Calculated properties

## ordered Mn2Ga0.5Al2.5 (C2/m), (100) slab, t_film = 5.9 Å
r2SCAN+rVV10 results
magnetic moment: 1.48 Bohr magnetons per atom